First-principles data

rock-salt ZnO (Fm-3m), -1.6% biaxial strain in the (001) plane; rigid-ion Morse (force field); elastic strain energy 5.605 meV atom⁻¹; mean in-plane normal stress in the tension-positive convention -6.489 GPa
tetragonal ScInSe3 (I-4m2), -1.5% isotropic strain within the (001) plane; PBEsol; elastic strain energy 4.188 meV atom⁻¹; mean in-plane normal stress in the tension-positive convention -1.749 GPa
monoclinic PtNi3GeSi3 (Pm), uniaxially strained by +3% along [100]; PBEsol (remark: doubtful); elastic strain energy 6.664 meV atom⁻¹
GaSe, 2D slab, ε_biax = +1.6% in plane; LAK; elastic strain energy 6.183 meV atom⁻¹; mean in-plane 2D stress (positive = tensile) 1.929 N/m
cubic diamond (C), +2% (001) biaxial strain, out-of-plane dimension fixed; r²SCAN; elastic strain energy 16.22 meV atom⁻¹; mean in-plane normal stress in the tension-positive convention 22.67 GPa
monoclinic Ge3Si8C (Cm), uniaxial strain ∥ [100]: -4.5%, transverse dimensions constant; r²SCAN (remark: doubtful); elastic strain energy 15.23 meV atom⁻¹
orthorhombic AuTe2I (Pmma), uniaxial strain ∥ [010]: -2.4%, transverse dimensions constant; PET-OMat-S (machine-learned potential); elastic strain energy 5.124 meV atom⁻¹; σ_uniaxial (tensile > 0) -2.135 GPa
trigonal In4Se3S (P3m1), -1% isotropic strain within the (0001) plane; LDA; elastic strain energy 1.513 meV atom⁻¹; mean in-plane normal stress in the tension-positive convention -0.899 GPa
LiBGeO4 (I-4), +2.4% biaxial strain in the (001) plane, other dimensions held; SevenNet-0 (machine-learned potential); elastic strain energy 6.504 meV atom⁻¹; mean in-plane normal stress in the tension-positive convention 3.983 GPa
ScAgBr4 (P2/m), -2.4% uniaxial strain along [001], other dimensions held; PET-MAD-S 1.6+D3(BJ) (machine-learned potential); elastic strain energy 2.135 meV atom⁻¹; σ_uniaxial (tensile > 0) -0.976 GPa
trigonal Al3SbAs2 (P3m1), under +2.25% shear between [11-20] and [1-100]; PET-OMat-S (machine-learned potential); elastic strain energy 1.528 meV atom⁻¹; shear stress component 0.841 GPa
monoclinic Rb4NCl (C2/m), -1.2% isotropic strain within the (001) plane; PBEsol; elastic strain energy 0.452 meV atom⁻¹; mean in-plane normal stress in the tension-positive convention -0.117 GPa
wurtzite BeTe (P63mc), -2.4% isotropic strain within the (0001) plane; SevenNet-l3i5 (machine-learned potential); elastic strain energy 9.999 meV atom⁻¹; mean in-plane normal stress in the tension-positive convention -3.069 GPa
chalcopyrite ZnGeAs2 (I-42d), -1% isotropic strain within the (110) plane; PBEsol; elastic strain energy 2.125 meV atom⁻¹; mean in-plane normal stress in the tension-positive convention -1.476 GPa
hexagonal Hf3Al3C5 (P63/mmc), +0.5% isotropic strain within the (0001) plane; PET-OMAD-S (machine-learned potential); elastic strain energy 0.863 meV atom⁻¹; mean in-plane normal stress in the tension-positive convention 2.338 GPa
Na3Pb2 (C2/m), +3% shear strain between [001] and [010]; LDA; elastic strain energy 0.965 meV atom⁻¹; shear stress component 0.347 GPa
trigonal Cu6In3Al2GaO12 (P-31m), +1% isotropic strain within the (0001) plane; PBE; elastic strain energy 0.994 meV atom⁻¹
monoclinic Ga3AlN2P2 (Cm), under +1.5% shear between [010] and [100]; PET-MAD-S 1.6 (machine-learned potential); elastic strain energy 0.482 meV atom⁻¹; shear stress component 0.704 GPa
wurtzite GaN (P63mc), uniaxially strained by -2% along [0001]; Stillinger-Weber (force field); elastic strain energy 4.404 meV atom⁻¹; σ_uniaxial (tensile > 0) -6.080 GPa
orthorhombic MgTiGeO5 (Amm2), +3% isotropic strain within the (100) plane; PET-OMat-S (machine-learned potential); elastic strain energy 19.57 meV atom⁻¹; mean in-plane normal stress in the tension-positive convention 8.755 GPa
trigonal GaAl3N4 (P3m1), +3% isotropic strain within the (0001) plane; MACE-MPA-0 (machine-learned potential); elastic strain energy 24.55 meV atom⁻¹; mean in-plane normal stress in the tension-positive convention 11.59 GPa
rutile SnO2 (P42/mnm), -2% biaxial strain in the (001) plane; rigid-ion Morse (force field); elastic strain energy 12.62 meV atom⁻¹; mean in-plane normal stress in the tension-positive convention -8.687 GPa
rhombohedral MgAg (R-3m), -3% isotropic strain within the (0001) plane; EAM (force field) (remark: doubtful: it relaxed to a cell whose proportions differ from the given one's by over 8%); elastic strain energy 16.41 meV atom⁻¹; mean in-plane normal stress in the tension-positive convention -4.952 GPa
tetragonal Sr2HfZrO6 (I4/m), -0.8% isotropic strain within the (001) plane; MACE-MPA-0 (machine-learned potential); elastic strain energy 1.590 meV atom⁻¹; mean in-plane normal stress in the tension-positive convention -2.268 GPa